Relaxed structures from a DFT study of a Ge dangling bond (backed by two Ge and one Si) near the interface of SiO2 on relaxed Si0.25Ge0.75(001)

They can include metastable forms and reference structures, such as a clean host or a free molecule. Learned potentials proposed many of the starting structures, and made any amorphous part.

A reaction's end (Ge70H4O72Si66, charge +1, net moment 1 μB), relaxed in r2SCAN:
212
Lattice="11.2212 0 0 0 11.2212 0 0.0683 0.5976 30.4881" pbc="T T T"
O 10.592 5.565 0.107
O 11.144 0.321 0.362
O 3.582 11.123 0.439
Ge 6.68 1.17 0.487
Ge 1.677 7.426 0.46
O 5.38 9.298 0.455
Si 4.801 4.816 0.699
Si 6.693 6.377 0.712
Si 0.978 1.492 0.805
Si 10.088 10.374 0.815
Si 9.647 4.492 0.874
Si 5.891 8.371 1.707
Si 2.772 0.375 1.813
Ge 5.677 2.934 1.92
Ge 2.909 5.816 1.856
Ge 0.108 8.64 1.949
Ge 8.346 0.191 2.026
Ge 11.055 3.04 2.108
Ge 8.322 5.747 2.314
Ge 4.181 1.607 3.319
Ge 1.463 4.411 3.318
Ge 4.298 7.264 3.268
Ge 7.057 9.82 3.312
Ge 1.583 10.025 3.3
Ge 9.867 7.271 3.405
Ge 9.712 1.599 3.506
Ge 7.019 4.193 3.573
Ge 0.044 0.137 4.744
Si 2.919 8.622 4.741
Ge 5.594 11.307 4.687
Si 2.835 3.009 4.752
Ge 0.036 5.786 4.775
Ge 5.572 5.754 4.784
Si 8.482 8.611 4.822
Si 8.438 2.942 4.989
Ge 1.443 1.597 6.124
Ge 1.479 7.224 6.114
Ge 7.067 7.168 6.136
Si 4.235 9.973 6.147
Ge 7.001 1.486 6.184
Si 4.184 4.365 6.162
Si 9.865 4.381 6.193
Si 9.863 9.979 6.16
Ge 2.852 0.157 7.548
Ge 5.638 8.593 7.545
Ge 0.035 2.983 7.573
Ge 5.591 2.962 7.559
Ge 2.829 5.773 7.568
Ge 8.462 5.765 7.582
Ge 0.034 8.595 7.564
Ge 8.469 11.341 7.585
Ge 4.208 1.577 9.01
Ge 9.845 1.575 8.989
Ge 7.054 4.333 8.982
Ge 1.444 4.361 9.001
Ge 4.228 7.196 8.975
Ge 9.836 7.197 9.002
Ge 1.458 9.974 8.997
Ge 7.056 9.952 8.998
Si 2.847 2.994 10.408
Si 8.472 2.968 10.391
Ge 11.22 5.741 10.412
Ge 5.614 5.753 10.388
Si 2.859 8.585 10.4
Si 8.438 8.586 10.403
Ge 0.029 11.376 10.423
Ge 5.642 11.377 10.414
Si 9.81 9.961 11.743
Ge 1.465 1.61 11.802
Ge 7.085 1.599 11.795
Si 9.823 4.328 11.781
Si 4.215 4.366 11.772
Ge 1.455 7.155 11.762
Ge 7.033 7.181 11.774
Si 4.241 9.96 11.76
Ge 11.183 8.542 13.099
Ge 11.243 3.007 13.229
Ge 5.659 3.054 13.174
Ge 2.827 5.714 13.216
Ge 8.425 5.722 13.155
Ge 5.589 8.571 13.2
Ge 2.909 11.386 13.162
Ge 8.488 11.365 13.195
Ge 1.394 9.957 14.424
Ge 4.342 1.605 14.587
Ge 9.845 1.599 14.645
Ge 9.837 7.086 14.56
Ge 4.141 7.185 14.643
Ge 7.089 9.919 14.586
Ge 1.449 4.34 14.739
Ge 7.001 4.462 14.693
Si 8.509 8.524 15.938
Si 2.666 8.595 15.924
Si 8.433 3.023 15.996
Ge 0.086 11.343 15.962
Ge 5.76 11.365 16.006
Si 2.888 2.87 16.056
Ge 11.24 5.815 16.148
Ge 5.566 5.919 16.153
Ge 3.775 10.367 17.039
Si 2.045 0.856 17.135
Si 10.31 9.508 17.118
Si 7.22 1.551 17.346
Si 0.838 7.835 17.264
Si 4.268 4.298 17.396
Si 7.06 7.389 17.439
Ge 9.906 4.206 17.506
H 10.929 3.159 17.973
O 8.433 0.898 18.273
O 7.741 6.27 18.391
O 3.299 5.088 18.505
O 6.492 8.553 18.462
H 3.979 10.009 18.507
Si 5.555 2.667 18.556
O 9.889 9.931 18.654
O 1.867 0.799 18.791
O 1.035 7.714 18.909
O 4.369 1.61 18.983
Si 8.886 5.512 19.242
Si 9.011 11.084 19.38
Si 2.931 1.59 19.729
O 0.894 5.23 19.657
O 2.275 3.046 19.837
Si 2.382 4.63 19.767
O 9.95 6.626 19.769
O 6.246 3.175 19.928
Si 0.331 6.717 19.979
Si 6.653 9.165 19.96
O 7.701 10.389 20.038
O 9.974 0.62 20.458
O 8.163 4.842 20.535
O 5.207 9.694 20.496
Si 6.715 4.273 21.001
O 5.583 5.428 21.034
O 7.152 8.011 21.001
O 3.188 1.004 21.194
O 2.987 5.117 21.171
O 3.963 7.51 21.262
O 0.674 7.172 21.482
Si 4.226 5.978 21.706
Si 4.414 8.989 21.735
Si 10.556 11.466 21.937
O 3.123 9.828 22.197
O 10.045 9.951 22.152
O 0.945 11.453 22.183
O 6.847 3.509 22.403
Si 2.553 11.342 22.379
Si 6.936 7.989 22.613
O 5.532 8.773 22.918
O 9.898 1.241 23.019
Si 0.511 6.915 23.067
O 6.903 6.47 23.155
O 4.233 5.834 23.317
O 11.028 5.494 23.372
O 8.143 8.68 23.386
Si 9.664 9.15 23.491
O 10.756 8.007 23.722
O 3.092 0.642 23.814
O 1.939 7.004 23.801
Si 6.567 3.057 23.923
O 5.179 2.25 24.067
Si 9.322 1.961 24.344
O 9.838 3.468 24.334
O 7.709 2.002 24.355
Si 3.214 6.305 24.487
Si 10.14 5.002 24.63
Si 7.183 5.928 24.661
O 6.58 4.425 24.813
O 8.785 5.859 24.839
O 9.68 10.094 24.766
Si 4.076 1.384 24.868
O 2.796 5.006 25.338
O 3.933 7.384 25.447
O 9.818 1.239 25.709
O 3.173 2.427 25.703
O 6.533 6.996 25.707
O 4.764 11.583 25.939
O 10.987 5.133 25.995
Si 10.232 10.926 25.991
O 0.625 10.795 26.115
Si 3.216 3.873 26.398
Si 5.195 7.594 26.436
O 5.226 9.159 26.87
O 4.659 4.184 27.055
Si 4.515 10.586 27.204
O 9.584 10.305 27.344
O 2.909 10.438 27.38
Si 1.429 11.034 27.504
O 2.191 3.858 27.625
Si 10.74 5.081 27.579
O 1.333 1.383 27.834
O 5.014 6.711 27.786
O 9.236 5.593 27.932
O 10.946 3.568 28.164
Si 5.241 5.158 28.197
O 6.804 4.754 28.327
O 0.585 6.106 28.261
Si 1.184 2.879 28.392
O 5.048 11.171 28.644
Si 10.298 9.759 28.684
O 0.638 10.228 28.672
O 10.331 8.161 28.877
Si 8.076 5.434 29.041
Si 0.178 7.087 29.485
O 4.524 4.957 29.638
H 7.442 2.33 29.742
O 7.543 6.833 29.721
O 9.492 10.399 29.929
O 1.572 2.859 29.959
O 8.676 4.482 30.234
Si 5.104 11.338 30.273
H 2.756 9.05 30.44

A reaction's end (Ge70H4O72Si66, charge +1, net moment 1 μB), relaxed in r2SCAN:
212
Lattice="11.2212 0 0 0 11.2212 0 0.0683 0.5976 30.4881" pbc="T T T"
O 10.698 5.54 0.117
Ge 1.933 7.782 0.209
O 11.135 0.324 0.368
O 5.392 9.282 0.436
O 3.613 11.141 0.446
Ge 6.725 1.114 0.491
Si 5.059 4.663 0.611
Si 6.75 6.394 0.687
Si 0.978 1.486 0.806
Si 9.691 4.503 0.837
Si 10.109 10.349 0.823
H 3.667 5.081 1.178
Si 5.848 8.347 1.698
Si 2.768 0.36 1.807
Ge 0.175 8.596 1.871
Ge 8.361 0.139 2.046
Ge 5.743 2.842 1.966
Ge 2.48 6.134 1.979
Ge 11.026 3.015 2.11
Ge 8.363 5.747 2.291
Ge 4.151 1.596 3.328
Ge 4.255 7.254 3.27
Ge 7.028 9.794 3.315
Ge 1.559 10.016 3.288
Ge 1.38 4.388 3.371
Ge 9.879 7.301 3.379
Ge 9.691 1.581 3.517
Ge 7.043 4.207 3.564
Ge 0.033 0.127 4.746
Si 2.904 8.639 4.748
Ge 5.576 11.301 4.692
Si 2.817 3.01 4.762
Ge 5.551 5.739 4.768
Ge 11.201 5.798 4.807
Si 8.468 8.599 4.817
Si 8.431 2.942 4.998
Ge 1.425 1.59 6.13
Ge 1.464 7.227 6.116
Ge 7.047 7.159 6.127
Ge 6.985 1.486 6.182
Si 4.17 4.362 6.165
Si 9.836 4.38 6.222
Si 4.219 9.976 6.161
Si 9.844 9.975 6.159
Ge 5.625 8.588 7.545
Ge 2.836 0.157 7.558
Ge 0.024 2.981 7.581
Ge 5.575 2.957 7.562
Ge 2.816 5.776 7.567
Ge 8.43 5.763 7.595
Ge 0.018 8.595 7.567
Ge 8.456 11.341 7.584
Ge 4.194 1.577 9.016
Ge 9.831 1.574 8.992
Ge 7.03 4.329 8.993
Ge 1.434 4.362 9.003
Ge 4.214 7.196 8.977
Ge 9.818 7.196 9.002
Ge 1.441 9.972 9.002
Ge 7.042 9.951 8.997
Si 2.835 2.996 10.413
Si 8.458 2.966 10.395
Ge 11.207 5.742 10.412
Ge 5.596 5.753 10.396
Si 2.845 8.584 10.403
Si 8.425 8.587 10.404
Ge 5.63 11.375 10.416
Ge 11.236 11.376 10.427
Si 9.797 9.961 11.745
Ge 1.453 1.611 11.804
Ge 7.073 1.597 11.798
Si 9.811 4.329 11.782
Si 4.2 4.367 11.779
Ge 1.442 7.155 11.763
Ge 7.02 7.182 11.776
Si 4.229 9.96 11.762
Ge 11.172 8.544 13.1
Ge 11.232 3.01 13.23
Ge 5.648 3.054 13.176
Ge 2.814 5.715 13.22
Ge 8.415 5.725 13.157
Ge 5.578 8.573 13.203
Ge 2.899 11.387 13.164
Ge 8.476 11.364 13.198
Ge 1.384 9.958 14.424
Ge 4.333 1.605 14.59
Ge 9.835 1.6 14.645
Ge 9.827 7.09 14.562
Ge 4.13 7.187 14.644
Ge 7.078 9.919 14.59
Ge 1.437 4.342 14.741
Ge 6.991 4.463 14.694
Si 8.504 8.53 15.943
Si 2.656 8.598 15.924
Si 8.424 3.024 15.995
Ge 0.078 11.345 15.962
Ge 5.753 11.367 16.012
Si 2.878 2.872 16.056
Ge 11.23 5.818 16.148
Ge 5.557 5.923 16.153
Ge 3.766 10.368 17.041
Si 2.036 0.858 17.134
Si 10.303 9.516 17.127
Si 7.216 1.554 17.35
Si 0.829 7.839 17.264
Si 4.26 4.3 17.392
Si 7.053 7.393 17.438
Ge 9.897 4.208 17.503
H 10.921 3.162 17.967
O 8.429 0.91 18.283
O 7.734 6.273 18.39
O 3.293 5.087 18.503
O 6.489 8.56 18.458
H 3.968 10.009 18.508
Si 5.547 2.67 18.55
O 9.893 9.951 18.663
O 1.858 0.799 18.79
O 1.031 7.712 18.907
O 4.361 1.61 18.97
Si 8.879 5.513 19.239
Si 9.009 11.098 19.392
Si 2.927 1.588 19.724
O 0.888 5.226 19.652
O 2.271 3.044 19.837
Si 2.377 4.627 19.766
O 9.946 6.626 19.764
O 6.231 3.18 19.924
Si 0.327 6.713 19.974
Si 6.651 9.17 19.957
O 7.698 10.395 20.04
O 9.961 0.64 20.478
O 8.157 4.839 20.529
O 5.205 9.695 20.494
Si 6.708 4.276 20.995
O 5.581 5.436 21.027
O 7.153 8.012 20.992
O 3.195 0.998 21.185
O 2.984 5.114 21.169
O 3.954 7.51 21.251
O 0.675 7.166 21.476
Si 4.222 5.98 21.699
Si 4.411 8.985 21.729
Si 10.559 11.487 21.954
O 3.119 9.824 22.192
O 10.046 9.973 22.164
O 0.951 11.463 22.177
O 6.837 3.509 22.394
Si 2.557 11.341 22.372
Si 6.939 7.988 22.604
O 5.529 8.761 22.91
O 9.93 1.268 23.05
O 6.926 6.469 23.145
Si 0.501 6.901 23.058
O 4.235 5.838 23.309
O 11.003 5.484 23.352
O 8.141 8.691 23.374
Si 9.664 9.152 23.49
O 10.751 8.001 23.707
O 3.104 0.636 23.805
O 1.926 6.973 23.801
Si 6.572 3.065 23.918
O 5.192 2.246 24.074
O 7.73 2.029 24.348
Si 9.34 1.972 24.381
O 9.889 3.467 24.442
Si 3.214 6.296 24.483
Si 10.164 5.02 24.657
Si 7.194 5.934 24.657
O 6.582 4.436 24.801
O 9.681 10.078 24.775
Si 4.086 1.373 24.864
O 8.792 5.855 24.86
O 2.83 4.994 25.346
O 3.924 7.391 25.432
O 9.782 1.214 25.744
O 3.175 2.409 25.699
O 6.529 7.008 25.689
O 4.772 11.566 25.931
O 11.059 5.244 25.982
Si 10.217 10.905 26.01
O 0.613 10.808 26.124
Si 3.264 3.854 26.392
Si 5.186 7.59 26.423
O 5.205 9.146 26.884
O 4.742 4.135 26.991
Si 4.506 10.583 27.204
O 9.577 10.26 27.353
O 2.9 10.465 27.382
Si 1.419 11.063 27.508
Si 10.84 5.185 27.575
O 2.294 3.856 27.664
O 1.328 1.416 27.829
O 5.012 6.669 27.753
O 9.335 5.696 27.915
O 11.017 3.654 28.129
Si 5.345 5.122 28.105
O 6.928 4.811 28.186
O 0.683 6.184 28.282
Si 1.221 2.914 28.392
O 5.055 11.174 28.636
Si 10.297 9.746 28.705
O 0.625 10.264 28.678
O 10.357 8.16 28.939
Si 8.152 5.498 28.979
O 4.72 4.832 29.579
Si 0.287 7.145 29.551
O 7.562 6.869 29.68
H 7.48 2.345 29.776
O 9.483 10.41 29.936
O 1.567 2.871 29.969
O 8.711 4.532 30.182
Si 5.114 11.324 30.264
